DFT results

Ti2TaZnC [P4/mmm] by DFT (r2SCAN) => Im ε_inter at ħω = 0.5 eV 17, Im ε_inter at ħω = 0.75 eV 22, Im ε_inter at ħω = 1 eV 20, Im ε_inter at ħω = 1.25 eV 19, Im ε_inter at ħω = 1.5 eV 21, Im ε_inter at ħω = 2 eV 23
CaRhAl₄Si₂ [P4/mmm, no. 123] by DFT (r2SCAN) => V_zz at the Al nucleus 2.33 ×10²¹ V/m², EFG asymmetry parameter η at the Al site 0.92, magnitude of the Al quadrupole coupling constant 8.27 MHz, maximum aluminum nuclear quadrupole resonance (NQR) frequency 2.22 MHz, V_zz at the Si nucleus 1.24 ×10²¹ V/m², EFG asymmetry parameter η at the Si site 0.00
FrRb₂Br₃ [P-3m1, no. 164] by r2SCAN+rVV10 shifted to the HSE06 gap => RI (long-wavelength limit) 1.62, high-frequency dielectric constant ε_∞ 2.64, real part of the complex refractive index at 589 nm 1.65, birefringence Δn at long wavelengths 0.003, double refraction for 589 nm light 0.004, Abbe number 38
Zr5Ge3N [P63/mcm] by DFT (r2SCAN) => DOS at E_F 0.39 per eV per atom